corundum (aluminum(III) oxide), Hf_{Al}, charge 0, spin 1/2, about C3 symmetry, nucleus: Al with 6 O at 1.84 to 1.97 Å, 3.62 Å from the atom with the most spin, mean of 3 alike by DD-PBE0 on HSE06 geometries → quadrupole coupling eQVzz/h of ²⁷Al 2.43 MHz, net spin on the atom (in its Voronoi cell) 0.001 electrons